Simulation summary

MACE-MPA-0 (machine-learned potential) predicts that SnZrCa2N4 in P2/m has an average volume per atom of 13.5 Å³ per atom.

HSEsol gives Al2Pt2NiTi in Pm a calculated band gap of 0.00 eV.

r2SCAN meta-GGA predicts that the neutral Al vacancy (VAl) (site 2 of 2) in Al2GaSc2N5 in Imm2 (relative to the pure elements, supercell of 50 atoms) has a defect formation enthalpy ΔH_f of 8.94 eV.

HSE06 hybrid DFT gives YNaSSe in R3m a calculated band gap of 2.88 eV.

PET-MAD-S 1.6 (machine-learned potential) gives Mo2Nb in P-3m1 an average volume per atom of 16.4 Å³ per atom.

HSE03 predicts that a freestanding sheet of MoTaS2Te2 in Pm (thickness of 2 layers) has a calculated band gap of 0.00 eV.

r2SCAN meta-GGA predicts that neutral antisite Ta on the Ni sublattice (TaNi) in NiTaGe in P-62m (relative to the pure elements, supercell of 27 atoms) has a defect formation enthalpy ΔH_f of 0.35 eV.

HSE06 hybrid DFT gives the (100) face of CuAg2PS4 in I-4 (slab thickness = 11.1 Å) an ionisation energy of 6.47 eV.